Calculated properties

Within r2SCAN, S solute at the Σ7(321)[-111] STGB of fcc Rh (replacing rhodium 0.5 Å from the grain-boundary plane, one solute atom for every 0.81 nm²) (remark: this method missed its lab check) is found to have an energy change on moving the solute from a substitutional site in bulk Rh to the segregation site of -1.55 eV.